DFT results

Calculations on LaPd4Te2 [P42/mnm] with r2SCAN (remark: metallic, and in good metals electrons carry most of the heat) yield an electronic heat conductivity λ_e at 300 K by the Wiedemann–Franz–Lorenz law of 7.7 W/(m K), a Pugh ratio (K/G) of 3.67, a longitudinal speed of sound of 4.02 km s⁻¹, a shear sound velocity of 1.79 km s⁻¹, a mean sound speed of 2.02 km s⁻¹, a Θ_D of 221 K and a minimum lattice thermal conductivity κ_min of 0.57 W/(m K).

Calculations on Al₂ZnAg [R3̄m, no. 166] with r2SCAN (remark: metallic, and in good metals electrons carry most of the heat) yield an electronic heat conductivity λ_e at 300 K by the Wiedemann–Franz–Lorenz law of 92 W/(m K), a Pugh ratio (K/G) of 2.61, a longitudinal speed of sound of 4.92 km s⁻¹, a shear sound velocity of 2.48 km s⁻¹, a mean sound speed of 2.78 km s⁻¹, a Θ_D of 329 K and a minimum lattice thermal conductivity κ_min of 0.87 W/(m K).

With r2SCAN, we obtain for CuRuNiNb [Pmmm, no. 47] (remark: metallic, and in good metals electrons carry most of the heat) an electronic heat conductivity λ_e at 300 K by the Wiedemann–Franz–Lorenz law of 58 W/(m K), a Pugh ratio (K/G) of 2.25, a longitudinal speed of sound of 6.06 km s⁻¹, a shear sound velocity of 3.20 km s⁻¹, a mean sound speed of 3.58 km s⁻¹, a Θ_D of 451 K and a minimum lattice thermal conductivity κ_min of 1.2 W/(m K).

Calculations on L12 Ag₃Mg with r2SCAN (remark: metallic, and in good metals electrons carry most of the heat) yield an electronic heat conductivity λ_e at 300 K by the Wiedemann–Franz–Lorenz law of 240 W/(m K), a Pugh ratio (K/G) of 3.60, a longitudinal speed of sound of 3.82 km s⁻¹, a shear sound velocity of 1.72 km s⁻¹, a mean sound speed of 1.94 km s⁻¹, a Θ_D of 222 K and a minimum lattice thermal conductivity κ_min of 0.60 W/(m K).

With r2SCAN, we obtain for ZrYGe [P4/nmm, no. 129] (remark: metallic, and in good metals electrons carry most of the heat) an electronic heat conductivity λ_e at 300 K by the Wiedemann–Franz–Lorenz law of 12 W/(m K), a Pugh ratio (K/G) of 1.80, a longitudinal speed of sound of 5.01 km s⁻¹, a shear sound velocity of 2.83 km s⁻¹, a mean sound speed of 3.15 km s⁻¹, a Θ_D of 329 K and a minimum lattice thermal conductivity κ_min of 0.73 W/(m K).

Calculations on Cu₂Si [Cmcm, no. 63] with r2SCAN (remark: metallic, and in good metals electrons carry most of the heat) yield an electronic heat conductivity λ_e at 300 K by the Wiedemann–Franz–Lorenz law of 68 W/(m K), a Pugh ratio (K/G) of 2.22, a longitudinal speed of sound of 5.82 km s⁻¹, a shear sound velocity of 3.08 km s⁻¹, a mean sound speed of 3.45 km s⁻¹, a Θ_D of 450 K and a minimum lattice thermal conductivity κ_min of 1.3 W/(m K).

With r2SCAN, we obtain for ZrY₃N₄ [Cmmm, no. 65] (remark: metallic, and in good metals electrons carry most of the heat) an electronic heat conductivity λ_e at 300 K by the Wiedemann–Franz–Lorenz law of 44 W/(m K), a Pugh ratio (K/G) of 1.34, a longitudinal speed of sound of 7.87 km s⁻¹, a shear sound velocity of 4.81 km s⁻¹, a mean sound speed of 5.31 km s⁻¹, a Θ_D of 658 K and a minimum lattice thermal conductivity κ_min of 1.7 W/(m K).

With r2SCAN, we obtain for eta-Al₂NiTi₃N (remark: metallic, and in good metals electrons carry most of the heat) an electronic heat conductivity λ_e at 300 K by the Wiedemann–Franz–Lorenz law of 10 W/(m K), a Pugh ratio (K/G) of 1.31, a longitudinal speed of sound of 8.49 km s⁻¹, a shear sound velocity of 5.23 km s⁻¹, a mean sound speed of 5.77 km s⁻¹, a Θ_D of 731 K and a minimum lattice thermal conductivity κ_min of 1.9 W/(m K).

Calculations on RuLaSi₂ [P2₁/m, no. 11] with r2SCAN (remark: metallic, and in good metals electrons carry most of the heat) yield an electronic heat conductivity λ_e at 300 K by the Wiedemann–Franz–Lorenz law of 17 W/(m K), a Pugh ratio (K/G) of 2.03, a longitudinal speed of sound of 5.68 km s⁻¹, a shear sound velocity of 3.09 km s⁻¹, a mean sound speed of 3.45 km s⁻¹, a Θ_D of 384 K and a minimum lattice thermal conductivity κ_min of 0.92 W/(m K).

With r2SCAN, we obtain for Al₅Ru₄Co [P4/mmm, no. 123] (remark: metallic, and in good metals electrons carry most of the heat) an electronic heat conductivity λ_e at 300 K by the Wiedemann–Franz–Lorenz law of 78 W/(m K), a Pugh ratio (K/G) of 1.80, a longitudinal speed of sound of 6.86 km s⁻¹, a shear sound velocity of 3.87 km s⁻¹, a mean sound speed of 4.31 km s⁻¹, a Θ_D of 546 K and a minimum lattice thermal conductivity κ_min of 1.5 W/(m K).

Calculations on Al₃Au₄ [I4/mmm, no. 139] with r2SCAN (remark: metallic, and in good metals electrons carry most of the heat) yield an electronic heat conductivity λ_e at 300 K by the Wiedemann–Franz–Lorenz law of 40 W/(m K), a Pugh ratio (K/G) of 3.58, a longitudinal speed of sound of 3.77 km s⁻¹, a shear sound velocity of 1.70 km s⁻¹, a mean sound speed of 1.91 km s⁻¹, a Θ_D of 224 K and a minimum lattice thermal conductivity κ_min of 0.61 W/(m K).

Calculations on Ba₃Ge₂N₂ [P2₁/m, no. 11] with r²SCAN+rVV10 (remark: metallic, and in good metals electrons carry most of the heat) yield an electronic part of the thermal conductivity (WF law, r2SCAN, 300 K) of 11 W/(m K), a Pugh ratio (K/G) of 1.94, a longitudinal speed of sound of 3.81 km s⁻¹, a shear sound velocity of 2.11 km s⁻¹, a mean sound speed of 2.35 km s⁻¹, a Θ_D of 237 K and a minimum lattice thermal conductivity κ_min of 0.51 W/(m K).